Computed values

According to HSE06, a Te-on-Se substitution in zincblende ZnSe in F-43m (with the pure elements as reservoirs) (remark: not checked against measurements) has a formation energy with Fermi level in mid gap of 0.77 eV, a most stable charge with Fermi level in mid gap of 0.00 e and a formation energy with Fermi level at valence band top (charge 0) of 0.77 eV. At the rev-vdW-DF2 level, CH3CHI on acac-precovered Ru(0001) (2.5 acac/nm²) (1.59 nm² cell, acac: acetylacetonate) shows a shortest bond from adsorbate C to surface Ru of 2.05 Å, a shortest bond from adsorbate I to surface Ru of 2.73 Å, a longest C-H bond length within the adsorbate of 1.11 Å, a C-C bond length within the adsorbate of 1.50 Å and a C-I bond length within the adsorbate of 2.32 Å. At the LAK on r2SCAN geometries level, an O atom (neighbours In at 2.06 Å (which has 6 O), Zn at 2.12 Å (5 O), Zn at 2.17 Å (5 O), In at 2.19 Å (4 O); H at 2.17 Å; 2.17 Å from the defect) at an O vacancy with one H 2.3 Å away (charge -1; as H on metal; the missing O was bonded to 3 In and 1 Ga; the metals nearest to the vacant site are Ga at 1.8 Å, In at 2.1 Å, In at 2.3 Å, In at 2.7 Å and Zn at 3.0 Å) in amorphous In-Ga-Zn oxide (In:Ga:Zn = 3:1:2) (remark: such values missed their lab check; a learned potential made the glass; the structure isn't a minimum in HSE06; it may ionize in a larger cell; metals trap two of the electrons, and in HSE06 such forms are almost never as stable as charge +1; the sign means little, as η is near 1) shows a quadrupole coupling C_Q of ¹⁷O of 2.85 MHz and a field-gradient asymmetry η of 0.95. At the r2SCAN+rVV10 level, the reaction Hf* + 4 Cl* + 2 iPrOH(g) → Hf vacancy + HfCl2(OiPr)2(g) + 2 HCl(g) at a top Hf atom (originally bonded to 4 O and 3 Cl) on chlorinated (-111)-oriented slab of monoclinic HfO2 with 9.2 × 10¹⁴ chlorine atoms per cm² (1.31 nm² cell) (remark: this method missed its lab check on which materials etch; includes the strain of a crowded layer; may include a rearrangement of the surface) shows an overall reaction energy per atom removed of 1.69 eV. According to ωB97M-V/SMD//B3LYP-D4, Si-H bond oxidation by aqueous peracetic acid (Si cluster model SiH2(SiH3)-H) (3 further explicit waters, etchant at 1 mol/L, an alternative to the lowest path found, multistep oxidation) (remark: this method missed its lab check) has a Gibbs energy barrier at 25 °C (largest rise from the reactants or any minimum reached first) of 143.2 kJ/mol. At the r2SCAN level, an O atom (bonded to 1 In and 2 Ga; 2.28 Å from the defect) at interstitial H (charge -1; as a hydroxyl; nearest metals In at 2.5 Å, In at 2.6 Å, In at 2.7 Å, Ga at 2.8 Å and Ga at 3.1 Å) in a-InGaO (In:Ga = 2:1) (remark: not checked against measurements; a learned potential made the glass; metals trap two of the electrons, and in HSE06 such forms are almost never as stable as charge +1; includes a lasting rearrangement of the glass; without the cell's charged background, about 0.2 eV higher per unit of positive charge; with the core hole its sign may differ) shows an initial-state O 1s binding-energy shift (relative to its element's mean in the defect-free film) of -0.03 eV and an initial-state O 1s binding-energy shift (relative to the same atom without the defect) of 0.29 eV. According to optB88-vdW//rev-vdW-DF2, bond scission in SiH3CH3* yielding SiH2CH3* + H* on Si-terminated CoSi2(111) after adsorption of an additional 16.1 Si atoms nm⁻² (1.12 nm² cell) (remark: the same calculation in rev-vdW-DF2 missed its lab check on clean surfaces' barriers) has an activation barrier from the adsorbed reactant of 0.68 eV, a reverse activation barrier from the separately adsorbed products of 1.59 eV and an energy of the transition state relative to the gas-phase reactant of 0.36 eV. At the DD-PBE0 on r2SCAN geometries level, a single Ta atom inserted into an organosilicate glass network (SiCOH) with a 2:3 ratio of methyl groups to Si atoms (charge 0, mean over cells) (remark: not checked against measurements; the glass is a bond-switching model; charge or spin leaves the guest in some cells; a saddle is unconfirmed; a lower path may be missing; an electronic state is unsure) shows a barrier to migrate 10 Å from its lowest site of 5.78 eV. According to transition-state theory on r2SCAN+rVV10, the reaction Si-O + H2 → Si-H + H-O of one molecule with one Si-O bond in densified SiO2 glass (at one 1.61 Å bond picked as typical, with the attacked Si bonded to 4 O, and the leaving O to 2 Si at an angle of 142° to the bond) (remark: not checked against measurements; the glass is a bond-switching model; no tunnelling or back reaction) has a log10 of the prefactor in s⁻¹ (including the zero-point term, 25 °C) of 10.4, a log10 of the rate constant in s⁻¹ (once the molecule is beside the bond, 400 °C) of -10.1, a log10 of the rate per bond in s⁻¹ (in equilibrium with the gas at 1 bar, 400 °C) of -15.1, a log10 of the prefactor in s⁻¹ (including the zero-point term, 400 °C) of 10.5, a log10 of the rate constant in s⁻¹ (once the molecule is beside the bond, 900 °C) of -1.4 and a log10 of the rate per bond in s⁻¹ (in equilibrium with the gas at 1 bar, 900 °C) of -5.9. According to HISS, F interstitial near the Si4O5N2–Si(001) interface (0.6 Å into the amorphous Si4O5N2 from interface 2, bonded to 1 Si at charge +1, bonded to 1 Si at charge -1) (remark: one site in one model; includes a wider rearrangement of the stack; its rebonding leaves an atom further out short of a bond; the same calculation in HSE06 missed its lab check) has a transition level above valence band of Si (+1/0) of 0.84 eV. At the level of a mean-field microkinetic model on RPBE//rev-vdW-DF2 (worse than guessing on published processes), thermal ALD of Mo5Si3 on Si-terminated Mo5Si3(110) using MoCl5, SiH4 and H2 in sequence (doses: 10 Pa for 2 s then 100 Pa for 10 s then 100 Pa for 10 s, with 5 s purges) (remark: this model missed its lab check; some by-products' volatility is assumed; no growth of Mo5Si3; that may be false, as this functional puts deposition too far uphill) shows a net Mo growth per cycle (100 °C) of 0.00 atoms/nm² and a net Si growth per cycle (100 °C) of 0.00 atoms/nm². At the PBEsol with a finer k-mesh on r2SCAN+rVV10 geometries level, the Rh(111)/w-Al0.67Sc0.33N(0001)/Rh(111) capacitor in short circuit (8 cation planes thick, ordered alloy with zigzag chains of the rarer cation, fcc Rh strained to fit the film, abrupt single-domain model, polarized from bottom to top, with one N moved from the film's outermost layer into the electrode at the top interface, one per 83 Å², neutral cell) (remark: not checked against measurements) shows an energy to move that N into the electrode of 2.22 eV. At the PBEsol level, the band of the scissor of NH2 bonded to Si (mixed with the scissor of NH2 bonded to Hf; scissor of NH2 bonded to Hf and Si; 4 modes per cell) at the reacting site after the step N-HfCl(NH2)2* + NH3 → N-Hf(NH2)3* + HCl (earlier: HfCl4 binds at N-H and loses Cl as HCl, then NH3 replaces the grafted group's Cl with NH2, releasing HCl (twice)) on (0001) surface of β-Si3N4 bearing 6.0 NH2 and 6.0 NH per square nanometer (1.5 nm² cell) (remark: such values missed their lab check in r2SCAN+rVV10; the product may have lower forms) shows a harmonic wavenumber (intensity-weighted mean) of 1506 cm-1. At the transition-state theory on ωB97M(2)//PBE0-D3(BJ) level, the gas-phase reaction Al(Me-amd)3 + H2O → Al(OH)(Me-amd)2 + HMe-amd (Me-amd: N,N'-dimethylacetamidinato) (remark: not checked against measurements; the saddle lies below the separated products; the reactants first form a complex; the barrier from the reactants' complex may be much higher) shows a log10 of the rate per molecule in s⁻¹ under 100 Pa of the co-reactant (200 °C) of 3.2, a log10 of the rate per molecule in s⁻¹ under 100 Pa of the co-reactant (300 °C) of 2.9 and a log10 of the rate per molecule in s⁻¹ under 100 Pa of the co-reactant (400 °C) of 2.7. According to r2SCAN, P on In's site next to Sn on In's site in zinc-blende InP in F-43m (charge +1, Cs symmetry, local vibrational mode: the 8th highest of 11, mostly of atoms other than the defect's P, in a phonon gap) has a share of the mode's kinetic energy (on a P 2.26 Å from the defect's P, the highest in share of 3 such) of 0.64, a share of the mode's kinetic energy (on a P 2.26 Å from the defect's P, the 2nd highest in share of 3 such) of 0.13, a share of the mode's kinetic energy (on a nearby In) of 0.08, a share of the mode's kinetic energy (on a P 2.26 Å from the defect's P, the 3rd highest in share of 3 such) of 0.04 and a share of the mode's kinetic energy (on the defect's P) of 0.03. According to HSE06 on r2SCAN geometries, an O atom (bonded to 3 Ga at 1.78 to 2.03 Å) in amorphous In-Ga oxide (In:Ga = 1:5) (defect-free, quenched sample 3) (remark: such values missed their lab check; a learned potential made the glass) has a quadrupole coupling C_Q of ¹⁷O of 5.04 MHz.